Task: estimate the r2SCAN result for an O vacancy with added H near the interface of amorphous Al2O3 on amorphous InGaZnO4 (1.2 Å into the amorphous Al2O3 from interface 1) (remark: one site in one model; one charge is only metastable; the glass itself may hold the carrier; the passivant doesn't stay bonded at the defect; includes a wider rearrangement of the stack; the same calculation in HSE06 missed its lab check).
Answer: thermodynamic transition level ε(+3/+1) relative to the valence band maximum of amorphous InGaZnO4 2.12 eV